Computed values

| Formula | Symmetry | Case | Functional | Result |
|---|---|---|---|---|
| Cd1 Cu2 Ge1 S1 Te3(010) slab | Cm, no. 8 | 12.7 Å slab | DFT-HSE06 | mean nearest-neighbour (NN) spacing 2.419 Å; height difference between the highest and lowest nuclei in the film 13.04 Å; smallest interatomic separation 2.168 Å |
| Hf2ZrTiSe8 | C2/m | sheet, 2 layers | HSE06+D3 | mean nearest-neighbour (NN) spacing 2.608 Å; separation of the outermost nuclei along the surface normal 9.495 Å; average layer-to-layer distance 6.332 Å |
| Br4 Hg1 Pb2(001) slab | C2/m, no. 12 | 7.2 Å slab | DFT-r2SCAN | mean nearest-neighbour (NN) spacing 3.015 Å; height difference between the highest and lowest nuclei in the film 5.366 Å; smallest interatomic separation 2.954 Å |
| Ge1 Ti1 V1(001) slab | Pnma, no. 62 | 12.0 Å slab | DFT-r2SCAN | mean nearest-neighbour (NN) spacing 2.532 Å; height difference between the highest and lowest nuclei in the film 10.42 Å; smallest interatomic separation 2.495 Å |